Calculated properties

Task: estimate the hybrid DFT (HSE06) result for ZrTaSi in I4/mmm (+1.5% shear strain between [001] and [100]).
Answer: electronic density of states near the Fermi level (within about 0.2 eV) 0.347 states/eV per atom, E_strain 1.263 meV/atom and τ_shear 1.489 GPa

Q: What does PET-OMAD-S (machine-learned potential) give for ordered Cd0.25Hg0.25Zn0.5Se in P-42m?
A: The average volume per atom is 25.2 Å³ per atom.

Q: What does optB88-vdW give for CdSbCl in P21/m?
A: The average volume per atom is 30.2 Å³ per atom.

Task: estimate the DFT (r2SCAN) result for ZnHfO3 in R-3.
Answer: lowest zone-center optical phonon frequency (negative if imaginary) 109.9 1/cm, average ε_∞ 4.328, long-wavelength index of refraction (isotropic average) 2.080 and birefringence (n_e − n_o) -0.121